Calculations on Ge₃Mg₄SiSr₂ [P-4m2] with r2SCAN yield a formation enthalpy of -0.4 eV atom⁻¹.